Calculated properties

Within PBE+D3(BJ), ordered SnS₁.₅Se₀.₅ [P3m1] is found to have an average volume per atom of 23.4 Å3/atom.
Within DFT (LDA), W3Mo2N5 [P-6m2] (+1.6% uniaxial strain along [11-20], other dimensions held) is found to have a calculated energy gap of 0.00 eV.